DFT results

r2SCAN+rVV10 predicts that a Pca2_1 HfO2 (001) slab in vacuum (6 cation layers) (polar c axis, in-plane lattice parameters relaxed, as-cut surface areas, clean surfaces, faces labeled by the as-cut polarization) (remark: not checked against measurements; the film left that phase as it relaxed, and what it became depends on the search) has a cation layer 1–2 spacing (numbering from the +P face) of 2.597 Å, a cation layer 2–3 spacing (numbering from the +P face) of 2.704 Å, a cation layer 3–4 spacing (numbering from the +P face) of 2.616 Å, a cation layer 4–5 spacing (numbering from the +P face) of 2.704 Å and a cation layer 5–6 spacing (numbering from the +P face) of 2.597 Å.
r2SCAN+rVV10 predicts that a freestanding (111)-oriented nonpolar Pbcn ZrO2 thin film with a thickness of 5 cation layers (Miller indices referred to a 5.0 × 5.6 × 5.2 Å cell, 2 H2O adsorbed per 48 Å² surface cell on each side) (remark: not checked against measurements; the Pbcn crystal isn't quite a minimum; it may have no barrier to the lower form; only metastable) has a distance between cation planes 1 and 2, counting inward from the surface (average of top and bottom faces) of 3.075 Å and a distance between cation planes 2 and 3, counting inward from the surface (average of top and bottom faces) of 3.062 Å.